DFT results

diamond cubic Si in Fd-3m, interstitial Nb, charge +2, spin 3/2, about Td symmetry, nucleus: Si with 4 Si at 2.35 to 2.36 Å, 5.96 Å from the atom with the most spin, mean of 12 alike by DD-PBE0 on HSE06 geometries (remark: sensitive to the k-mesh) -> net spin on the atom (in its Voronoi cell) 0.009 electrons